First-principles data

Mo2SiGe (space group Cmmm) / r2SCAN / ρ_calc 8.181 g cm⁻³ / mean nearest-neighbor separation 2.527 Å / lattice parameter a 3.297 Å / unit-cell parameter b 4.616 Å / c lattice constant 7.805 Å / mean distance between the molybdenum site and the 12 closest atoms 2.805 Å
AsBIn3Sb3 (space group R3m) / r2SCAN / ρ_calc 5.646 g cm⁻³ / mean nearest-neighbor separation 2.568 Å / lattice parameter a 4.333 Å / c lattice constant 43.17 Å / mean distance between the boron site and the 4 closest atoms 2.511 Å
Sr-La-Ag-In compound SrLaAgIn (space group F-43m) / PBEsol / ρ_calc 6.416 g cm⁻³ / mean nearest-neighbor separation 3.355 Å / lattice parameter a 7.748 Å / mean distance between the strontium site and the 8 closest atoms 3.355 Å
Ta-Ni compound TaNi5 (space group F-43m) / r2SCAN / ρ_calc 11.38 g cm⁻³ / mean nearest-neighbor separation 2.429 Å / lattice parameter a 6.517 Å / mean distance between the tantalum site and the 16 closest atoms 2.733 Å
LaZnInGa2 (space group Imm2) / r2SCAN / ρ_calc 7.086 g cm⁻³ / mean nearest-neighbor separation 2.695 Å / lattice parameter a 4.423 Å / unit-cell parameter b 4.467 Å / c lattice constant 10.88 Å / mean distance between the zinc site and the 5 closest atoms 2.602 Å
AlGeHf2Si (space group Cm) / r2SCAN / ρ_calc 9.409 g cm⁻³ / mean nearest-neighbor separation 2.586 Å / mean Si–neighbor distance (9 nearest neighbors) 2.688 Å / mean Ge–neighbor distance (9 nearest neighbors) 2.710 Å
Cu-In-Sn compound Cu2In2Sn (space group P-3m1) / r2SCAN / ρ_calc 7.862 g cm⁻³ / mean nearest-neighbor separation 2.745 Å / lattice parameter a 4.415 Å / c lattice constant 5.949 Å / mean distance between the copper site and the 11 closest atoms 2.953 Å
Ti2SiN (space group R3m) / r2SCAN / ρ_calc 4.675 g cm⁻³ / mean nearest-neighbor separation 2.221 Å / lattice parameter a 2.957 Å / c lattice constant 19.39 Å / mean distance between the silicon site and the 12 closest atoms 2.806 Å
Ge3SnO8 (space group C2/m) / r2SCAN / ρ_calc 6.425 g cm⁻³ / mean nearest-neighbor separation 1.903 Å / lattice parameter a 8.956 Å / unit-cell parameter b 5.940 Å / c lattice constant 4.515 Å / β (conventional cell) 90.81 degrees
MgScIrGe (magnesium scandium iridium germanide) (space group F-43m) / r2SCAN / ρ_calc 8.692 g cm⁻³ / mean nearest-neighbor separation 2.747 Å / lattice parameter a 6.344 Å / mean distance between the germanium site and the 8 closest atoms 2.747 Å
Ni2OSe (space group Fmmm) / r2SCAN / ρ_calc 6.399 g cm⁻³ / mean nearest-neighbor separation 2.054 Å / lattice parameter a 6.193 Å / unit-cell parameter b 6.294 Å / c lattice constant 11.31 Å / mean O–neighbor distance (4 nearest neighbors) 2.023 Å
RbLa2TlSe4 (space group P-6m2) / r2SCAN / ρ_calc 5.494 g cm⁻³ / mean nearest-neighbor separation 3.133 Å / lattice parameter a 4.432 Å / c lattice constant 15.70 Å / mean distance between the lanthanum site and the 6 closest atoms 3.032 Å
Al2Au2SSe2Te (space group C2) / r2SCAN / ρ_calc 6.433 g cm⁻³ / mean nearest-neighbor separation 2.404 Å / lattice parameter a 12.42 Å / unit-cell parameter b 5.917 Å / c lattice constant 6.003 Å / β (conventional cell) 116.4 degrees
Ca-Rh-Zn compound CaRhZn5 (space group P4/mmm) / PBEsol / ρ_calc 6.301 g cm⁻³ / mean nearest-neighbor separation 2.645 Å / lattice parameter a 4.284 Å / c lattice constant 6.748 Å / average distance from the Zn site to its first coordination shell 2.902 Å
TaZr2W3C3 (space group P3m1) / r2SCAN / ρ_calc 12.58 g cm⁻³ / mean nearest-neighbor separation 2.176 Å / lattice parameter a 3.126 Å / c lattice constant 14.83 Å / mean distance between the zirconium site and the 3 closest atoms 2.284 Å
K-Mg-Cd-Bi compound K2MgCdBi2 (space group P-4m2) / r2SCAN / ρ_calc 5.204 g cm⁻³ / mean nearest-neighbor separation 3.228 Å / lattice parameter a 4.895 Å / c lattice constant 8.430 Å / mean distance between the bismuth site and the 4 closest atoms 3.022 Å